1. orthorhombic CdCo(AsO₄)(OH) in Pnma: r2SCAN+U magnetization M 0.00 μB/atom